First-principles data

gaseous Ni(Me-amd)2⁺ (doublet, cation of: bis(N,N'-dimethylacetamidinato)nickel) was studied in ωB97X-D3(BJ), where its net atomic charge of nickel in the Hirshfeld scheme equals 0.34 e, its least positive Hirshfeld charge on one N,N'-dimethylacetamidinato ligand equals 0.23 e, its most positive Hirshfeld charge on one N,N'-dimethylacetamidinato ligand equals 0.43 e, its Hirshfeld spin on Ni equals 0.45, its lowest Hirshfeld spin population on one N,N'-dimethylacetamidinato ligand equals 0.07 and its highest Hirshfeld spin population on one N,N'-dimethylacetamidinato ligand equals 0.49.